BiSbTe3 (space group P2/m), Ge_Te, ordered alloy, 2n site, 1 Sb + 2 Bi nearest neighbours at a mean 3.04 Å by r2SCAN+rVV10 → shortest Ge–Sb bond length, q = 0 2.79 Å, distance of the Ge atom from the lattice site, charge 0 0.30 Å, shortest Ge–Sb bond length, q = -2 2.78 Å, distance of the Ge atom from the lattice site, charge -2 0.23 Å